First-principles data

Calculations on randomly distributed substitutional Al on Rh sites in RhAl (space group Pm$\bar{3}$m) (defect-to-lattice-site ratio 6.1:100, corresponding to 12% of the rhodium positions) with DFT-PBEsol yield a shortest Rh–Rh distance of 2.93 angstrom, a d$_{min}$(Rh–Al) of 2.47 angstrom and a shortest Al–Al distance of 2.60 angstrom.